Simulation summary

amorphous In-Ga-O with In:Ga = 2:1, O atom (neighbours In at 2.05 Å (which has 6 O), In at 2.08 Å (6 O), In at 2.10 Å (6 O)), sample 2, generated by quenching, no defect introduced, smeared by 1 eV, energy axis anchored to the peak position measured for ZnO / LAK with a full core hole on r2SCAN geometries (remark: such values missed their lab check; a learned potential made the glass) / O K-edge onset energy (σ = 0.25 Mb): 531.27 eV / O K-edge XAS centroid (528–548 eV): 538.47 eV / O K-edge NEXAFS peak position (1st of 4): 532.6 eV / position of the 2nd of 4 oxygen K-edge absorption peaks: 536.1 eV / position of the 3rd of 4 oxygen K-edge X-ray absorption peaks: 538.3 eV / O K-edge NEXAFS peak position (4th of 4): 545.1 eV
the aqueous cleavage of the Mo-O bond of MoO2(OH)-OMoO2OH (a cluster model of MoO3) by OH⁻, 3 further explicit waters, etchant at 1 mol/L, hydrolysis / ωB97M-V/SMD//B3LYP-D4 (remark: this method missed its lab check; the metal has fewer neighbors than in many solids, so may react far more easily than its film; the metal may hold too few waters; ωB97M-V's barriers on metals are below measured ones; forms with a further bridge, which can be much lower, were left out) / gas-phase electronic contribution to ΔG‡ at 25 °C: 2.2 kJ/mol / continuum solvation component of the Gibbs free energy barrier at 25 °C: 37.8 kJ/mol / ZPE part of the Gibbs barrier (25 °C): -9.8 kJ/mol / ΔH‡_thermal (25 °C, excl. ZPE): -1.5 kJ/mol / entropic contribution (−TΔS‡) to the Gibbs free energy of activation at 25 °C: 1.2 kJ/mol
Ru2Al3 in I4/mmm, randomly placed Ru atoms on Al sites, 12.0 per 100 lattice sites, or 20% of the Al sites, begun with parallel moments / PBEsol (remark: a cell changed shape, which a film might not allow) / g(E<sub>F</sub>), electronic density of states per atom at the Fermi level: 0.52 states/(eV atom)
baddeleyite-type hafnium dioxide, W–H defect pair (W<sub>Hf</sub>–H<sub>i</sub>), charge +1, spin 1, about C1 symmetry, nucleus: H with 1 O at 0.98 Å and 1 Hf at 2.35 Å, part of the defect, 2.57 Å from the atom with the most spin / r2SCAN on HSE06 geometries / ¹H Fermi contact coupling: 9.69 MHz / axial component b of the ¹H hyperfine tensor (with A∥ = a + 2b): 3.91 MHz / spin density integrated over the atom's Voronoi cell: 0.017 electrons
hafnium zirconate in Pc, Co-on-Hf substitution (Co<sub>Hf</sub>), polar orthorhombic phase, Hf and Zr in alternate (001) planes, charge 0, spin 5/2, about C1 symmetry, nucleus: Zr with 7 O at 2.05 to 2.29 Å, 3.65 Å from the atom with the most spin / r2SCAN on HSE06 geometries (remark: hardly checked against measurements for such a metal; a lower, rearranged state exists; the isotropic part is numerically unsure by about 3 MHz; the isotropic part lacks core polarization; in a test radical the isotropic part was over 25% off the all-electron value) / isotropic hyperfine parameter a for zirconium-91: -2.20 MHz
am-Ta<sub>2</sub>O<sub>5</sub> with a surface OH concentration of 4.7 per nm², O atom (in C4H13N2OTi; bonded to H and Ti; donating an H bond to O) of the adsorbed product of the step O-Ti(NMe2)3* + H2O → O-Ti(NMe2)2(OH)* + HNMe2 (earlier: Ti(NMe2)4 binds at O-H and loses NMe2 as HNMe2), areal coverage of 0.79 per square nanometer / PBEsol ΔSCF on r2SCAN+rVV10 geometries (remark: not checked against measurements; one small patch, and a learned potential made the glass; the surface is metastable, as it has a lower form; the product may have lower forms) / O 1s XPS peak shift in binding energy, referenced to O with 2 bonded H neighbours in H<sub>2</sub>O vapour: -4.18 eV
N<sub>2</sub>O* → NO* + N* on Ru(0001) already carrying 2.9 × 10¹⁴ PF<sub>3</sub>/cm², 1.02 nm² surface supercell / r2SCAN+rVV10//rev-vdW-DF2 (remark: the same calculation in rev-vdW-DF2 missed its lab check on clean surfaces' barriers) / activation energy from the adsorbed reactant: 0.16 eV / reverse barrier referenced to the products adsorbed separately: 2.34 eV / transition-state energy referenced to the vapor-phase reactant: -1.27 eV / ΔE<sub>TS</sub> relative to the clean surface (gas-phase reference for both): 0.09 eV
the aqueous oxidation of the Si-Si bond of SiH2F-SiH3 (a cluster model of silicon) by ClO⁻, 3 further explicit waters, etchant at 1 mol/L, multistep oxidation / LC-ωPBE-D3(BJ)/SMD//B3LYP-D4 (remark: this method missed its lab check) / Gibbs free energy of the reactant complex relative to the separated reactants at 25 °C: 38.5 kJ/mol / ΔG of the adduct intermediate with respect to the separate reactants at 25 °C: -2.1 kJ/mol / Gibbs energy of the second transition state relative to the separated reactants (Si-O forms, Si-Si breaks and O-Cl breaks, 25 °C): 49.1 kJ/mol / Gibbs free energy of the product complex relative to the separated reactants at 25 °C: -477.3 kJ/mol
Cl-terminated Ge(001)-(2×1) except at the reaction site, reaction NH3(g) → NH2* + H* (dissociative adsorption) at the two atoms of one dimer (bare Ge and bare Ge), surface cell area 2.56 nm² / transition-state theory on RPBE//r2SCAN+rVV10 (remark: r2SCAN+rVV10 missed its lab check on barriers) / log10 of the number of barrier crossings per second per free site from the gas at 1 Torr, 500 °C: -1.2 / log10 k<sub>ads</sub>→TS (k in s⁻¹) at 300 °C: -1.8 / log10 k<sub>ads</sub>→TS (k in s⁻¹) at 400 °C: 0.3 / log10 k<sub>ads</sub>→TS (k in s⁻¹) at 500 °C: 1.9
clean Cu(111), surface Cu atom (bonded to 11 Cu, and to Al of the adsorbate; 2.0 Å below the adsorbate-free surface's top heavy atom; one of 3 alike) beside the adsorbed product of the step AlMe* → Al* + Me* (earlier: AlMe3 monomer dissociates at its bond to Me, then the fragment gives Me to the face), areal coverage of 1.14 per square nanometer / PBEsol ΔSCF on r2SCAN+rVV10 geometries (remark: its lab check passed, but had no case like this; the product may have lower forms) / BE(Cu 2p3/2) relative to the Fermi edge with single-line experimental calibration: 932.91 eV / ΔBE(Cu 2p3/2) vs. the substrate peak: 0.10 eV
adsorbed Mg4 cluster on otherwise adsorbate-free wurtzite ZnO(10-10), putative global minimum, unreacted with the surface / PBEsol (remark: the same calculation in r2SCAN+rVV10 missed its lab check; a larger cell may hold a lower, longer shape; rests on an intact structure that is metastable against reacting with the surface; the flat form isn't level) / single-atom removal energy, referenced to an isolated adatom on the surface: -0.49 eV
wurtzite aluminium nitride in P6<sub>3</sub>mc, B–O defect pair (B<sub>Al</sub>–O<sub>N</sub>), charge 0, spin 1/2, about Cs symmetry, nucleus: N with 1 B at 1.59 Å and 3 Al at 1.92 Å, 1.59 Å from the atom with the most spin, mean of 2 alike / DD-PBE0 on HSE06 geometries / ¹⁴N isotropic hyperfine coupling constant: 12.4 MHz / axial part b of the ¹⁴N hyperfine interaction (A∥ = a<sub>iso</sub> + 2b): 2.37 MHz / ¹⁴N quadrupole coupling constant e²qQ/h: 1.40 MHz / spin density integrated over the atom's Voronoi cell: 0.051 electrons
3C-gallium(III) phosphide, Nb-on-Ga substitution (Nb<sub>Ga</sub>), charge +1, spin 1/2, about D2d symmetry, nucleus: Ga with 4 P at 2.35 to 2.41 Å, 3.88 Å from the atom with the most spin, mean of 4 alike / DD-PBE0 on HSE06 geometries / spin density integrated over the atom's Voronoi cell: -0.001 electrons
titanium disilicide in Cmcm, C49 (a < c < b), (010)/[001] shear system, other stresses relaxed / r2SCAN (remark: not checked against measurements) / engineering shear strain at peak shear stress: 18.5 %
hafnium diboride in P6/mmm, interstitial Cl (Cl<sub>i</sub>), additional low-energy Cl_i geometry, neighbours B ×1 and Hf ×3, nearest pristine-lattice B site at 1.28 Å / r2SCAN / Bader charge on Cl: -1.12 e / V<sub>Bader</sub>(Cl): 12.3 Å3
amorphous 2:1:2 indium-gallium-zinc oxide, O atom (bonded to 1 In and 2 Zn; 3.45 Å from the defect) at interstitial H (charge +1; as a hydroxyl; nearest metals Zn at 2.5 Å, In at 2.6 Å, In at 2.7 Å, Zn at 2.9 Å and In at 3.1 Å) / LAK on r2SCAN geometries (remark: such values missed their lab check; a learned potential made the glass) / electric quadrupole coupling constant C_Q of the O-17 nucleus: 4.39 MHz
wurtzite gallium(III) nitride in P6<sub>3</sub>mc, Sn–H defect pair (Sn<sub>Ga</sub>–H<sub>i</sub>), total magnetic moment 0 μB for q = +2 and 1 μB for q = +1, metastable configuration at q = +2 / r2SCAN (remark: one charge is never the lowest (negative U); the pair isn't bound at some charges; from an extrapolated curve; such values missed their lab check) / ΔE<sub>rel</sub> at q = +1, initial geometry q = +2: 1.60 eV
amorphous 1:1:2 indium-gallium-zinc oxide, Zn atom (bonded to 4 O; 3.83 Å from the defect) at an O vacancy holding one H (charge +1; as H on metal; the missing O was bonded to 1 In and 2 Zn; nearest metals Zn at 1.9 Å, Zn at 1.9 Å, In at 2.8 Å, Ga at 3.2 Å and Ga at 3.4 Å) / r2SCAN (remark: not checked against measurements; a learned potential made the glass; without the cell's charged background, about 0.2 eV higher per unit of positive charge; with the core hole its sign may differ) / initial-state zinc 1s core-electron binding energy minus its mean value in the film without defects: -0.35 eV / initial-state ΔBE(Zn 1s) vs. the same atom without the defect: -0.63 eV
Ir(C2H4)2Cp/N<sub>2</sub>H<sub>4</sub> thermal ALD process for Ir on Ir(100), doses: 10 Pa for 2 s then 100 Pa for 10 s, with 5 s purges / a mean-field microkinetic model on r2SCAN+rVV10//rev-vdW-DF2 (worse than guessing on published processes) (remark: this model missed its lab check; the model has no sink for the precursor's carbon, so any that stays limits growth) / low-temperature edge of the ALD window for temperatures scanned from 50 to 400 °C: 350 °C
H_Si in the topmost plane of tetragonal MoSi<sub>2</sub>(112) (Si termination), H in a side position in the vacancy, including vacancy formation / RPBE on rescaled rev-vdW-DF2 geometries (remark: the same calculation in rev-vdW-DF2 missed its lab check on pure metals) / substitution energy of H for Si, H from gaseous ½ H<sub>2</sub>, Si returned to solid Si: 0.56 eV / segregation energy relative to the equivalent site 4.4 Å below the surface (negative if this site is favored): -1.88 eV
amorphous 3:1:1 indium-gallium-zinc oxide, random O atom, defects: none / r2SCAN with a full core hole (remark: such values missed their lab check; a learned potential made the glass) / site-averaged O K-edge XANES onset energy (64 sites, 0.25 Mb cross-section criterion, 1 eV broadening, energy scale aligned with the measured ZnO peak): 531.82 eV / minimum O K-edge absorption onset over 64 sites (cross-section threshold 0.25 Mb, 1 eV broadening, calibrated to the measured ZnO peak): 530.67 eV / photon energy at which the O K-edge absorption cross-section rises to 0.25 Mb (highest of 64 sites, 1 eV broadening, calibrated on the experimental ZnO peak): 532.84 eV / 1σ width of the distribution of O K-edge absorption onset energies over 64 sites: 0.41 eV / O K-edge XANES onset at 0.25 Mb (mean of the 15 sites with 2 In and 1 Ga nearest neighbours, broadened by 1 eV, energy scale aligned to the measured ZnO peak): 531.90 eV / mean O K-edge NEXAFS onset of the 7 sites having 2 In, 1 Ga and 1 Zn as bonded neighbours (threshold of 0.25 Mb, spectra broadened by 1 eV and calibrated to the experimental peak of ZnO): 532.10 eV
adsorbate-free Si(001)-(2×1), reaction Ge2H6(g) → Ge2H5* + H* (dissociative adsorption) at neighbouring atoms of two dimers in one row (bare Ge and bare Ge), surface cell area 2.36 nm² / rev-vdW-DF2//r2SCAN+rVV10 (remark: r2SCAN+rVV10 missed its lab check on barriers) / activation energy with respect to the adsorbed reactant: 0.42 eV
dizinc stannate in P4<sub>1</sub>22, interstitial Si (Si<sub>i</sub>) / r2SCAN with HSE06 band edges (remark: a lower state may be missing; the guest may have taken a host atom's site; a further charge may be stable) / highest stable defect charge state: 4 e
Al(CH3)2 adsorbed on Al/Sc-terminated Al3Sc(111) precovered with 2.5 (MeCp) per nm², 2.03 nm² surface supercell / optB88-vdW//rev-vdW-DF2 (remark: the same calculation in rev-vdW-DF2 missed its lab check on clean surfaces; the surface itself rearranges; may include a further rebuilding of the surface; the clean surface's cell may differ in width) / ΔE<sub>ads</sub> relative to the clean surface (positive = weaker adsorption): 0.43 eV